DFT results

Within an optimally tuned hybrid (PBE-based, with a spin-orbit correction), LiSr2CuAs2 (Pmmn) is found to have a theoretical excess of the least direct gap over the band gap, by the optimally tuned hybrid of 0.00 eV.